- Mg₂GaAl₃O₈ (R3m), N-for-O substitution (next to 3 Al and 1 Mg), 1-in-32 replacement: r2SCAN+rVV10 energy of substitution 6.20 eV
- TaVO₅ (P1̄): DFT-r2SCAN enthalpy of formation -2.77 eV atom⁻¹
- SrSn5 (Immm), (010) surface, 10.4 Å film: DFT-PBEsol (remark: doubtful: the k-mesh, or the interpolation on it, may be too coarse) work function Φ 3.92 eV
- HfTi₇C₂N₂ (Pmm2), neutral Ti vacancy (site 2 of 5), supercell of 36 atoms: DFT-HSE06 electronic DOS in a window of about ±0.4 eV centered on the Fermi energy 0.437 states/eV per atom
- Ti₃AlN₂ MAX phase, neutral N vacancy, supercell of 48 atoms: DFT-r2SCAN electronic DOS in a window of about ±0.4 eV centered on the Fermi energy 0.453 states/eV per atom
- ZrPtGe (P6₃mc), Al-for-Ge substitution, 1-in-12 replacement: DFT-PBEsol energy of substitution -0.21 eV
- Ir7Al (Fm-3m), Sn substituting for Al, 1 in 4: HSE12 electronic DOS in a window of about ±0.4 eV centered on the Fermi energy 0.486 states/eV per atom
- Rh4Ni (I4/m): PET-OMat-S (machine-learned potential) C44 158.4 GPa, Poisson's ratio νH in the Hill approximation 0.277, polycrystalline longitudinal sound velocity 5.906 km s⁻¹, speed of sound (shear waves, polycrystal) 3.280 km s⁻¹, Debye temperature (elastic) 457.2 K
- InAu₂Sb(110) surface (P4/mmm), 11.2-Å-thick slab: DFT-HSE06 (remark: doubtful) work function Φ 4.40 eV
- Y₂Sc₄InN₇ (C2/m), neutral Y vacancy, 42-atom supercell, referenced to the pure elements: MACE-MPA-0 (machine-learned potential) ΔEf 6.48 eV
- La2Y6Ge3Se5 (R-3m): DFT-PBEsol enthalpy of formation -1.56 eV atom⁻¹
- Rb₂NaRhBr₆(101̄0) surface (P3̄m1), 12.7-Å-thick slab: vdW-DF-cx electron affinity 3.33 eV
- CaC2-type barium dioxide, Zr-for-Ba substitution, 1-in-16 replacement: vdW-DF3-opt2 (remark: doubtful: the cells may differ in a second way, such as a distortion that only some of them made, so their differences needn't come from the stated change) energy of substitution -1.71 eV
- SnGeSeTe (Cc), In-for-Sn substitution, 1-in-8 replacement: DFT-HSE06 computed HOMO-LUMO energy gap ΔEHL 0.000 eV
- zinc germanium diarsenide (C2): DFT-r2SCAN lattice parameter a 11.36 angstrom, length of lattice vector b 11.36 angstrom, unit cell dimension c 12.54 angstrom
- ruthenium monoboride(110) surface (I4₁md), 7.0-Å-thick slab: r2SCAN+rVV10 (remark: doubtful: it includes the strain energy of another functional's geometry) γ_surf 3.16 J m-2
- Heusler NbCo2Al (Fm-3m), Cd substituting for Nb, 1 in 8: DFT-PBEsol energy of substitution 1.29 eV
- Ni₃Al₂ZnGa (C2/m): LDA (VWN) (remark: doubtful: it includes the strain energy of another functional's geometry) E_mix (ref. Ni₃Zn₃Ga and Ni₃Al₃Ga, both R3̄m) 1.732 meV/atom
- Ta₃Nb₄C₂N₅ (P3m1), Si-for-C substitution (site 1 of 2), 25% Si substitution: DFT-r2SCAN lattice parameter a 2.971 angstrom, unit cell dimension c 20.73 angstrom, average distance from the impurity site to the 6 nearest atoms 2.676 angstrom, relative variation of the volume per atom 2.929 %
- Ta₂W₃Mo₂ (C2/m), Ti-for-Ta substitution, 1-in-8 replacement: DFT (LDA) (remark: doubtful: it includes the strain energy of another functional's geometry) energy of substitution 0.08 eV
- SrPtWO₆ (P312): DFT-HSE06 lattice parameter a 5.229 angstrom, unit cell dimension c 5.351 angstrom, ρ 7.372 g/cc, mean distance to the closest neighbouring atom 1.996 angstrom, minimum interatomic distance 1.917 angstrom
- Pt₂PdSi₄(112̄0) surface (R3̄m), 9.6-Å-thick slab: DFT-PBEsol γ_surf 1.37 J m-2
- SrYIr₄ (F4̄3m), Na-for-Sr substitution, 1-in-4 replacement: DFT-HSE06 electronic DOS in a window of about ±0.4 eV centered on the Fermi energy 0.449 states/eV per atom
- Ca2Mg5As3N2 (I4/mmm), Si substituting for As (12-fold site), 1 in 12: PET-OMat-S (machine-learned potential) energy of substitution 1.98 eV
- Hf₃Co₂Cu₃ (P31m), Rh-for-Co substitution, 1-in-6 replacement: BEEF-vdW (remark: doubtful: it includes the strain energy of another functional's geometry) energy of substitution -0.58 eV
- MgCuIn₄ (I4/mcm), neutral Cu vacancy, 24-atom supercell, referenced to the pure elements: DFT-r2SCAN ΔEf 0.50 eV
- Ga3AlSb4 (Pm): DFT-r2SCAN lattice parameter a 7.143 angstrom, length of lattice vector b 4.329 angstrom, unit cell dimension c 7.498 angstrom
- RhCo6Ni2Al3 (Fmmm): DFT-r2SCAN electronic DOS in a window of about ±0.4 eV centered on the Fermi energy 0.765 states/eV per atom, spin polarization ratio near the Fermi energy -56.27 %, maximum spin magnetic moment on a single atom 1.909 μ_B
- ilmenite CdSnO3 (R-3): MS-PBEl computed widest band gap in the vicinity of the Fermi level 1.461 eV, computed HOMO-LUMO energy gap ΔEHL 1.461 eV [expt.: band gap = 3.07 eV (ilmenite)]
- Ti₂TaNi₂Al₅(101) surface (P4/mbm), 7.1-Å-thick slab: DFT-r2SCAN computed E_gap 0.00 eV
- Ba₂Zn (I4/mcm): PBEsol+D3(BJ) electronic DOS in a window of about ±0.2 eV centered on the Fermi energy 1.134 states/eV per atom
- NiAu3As8 (R-3), neutral As vacancy (next to 1 As, 2 Au and 1 Ni), 24-atom cell: optB88-vdW electronic DOS in a window of about ±0.4 eV centered on the Fermi energy 0.429 states/eV per atom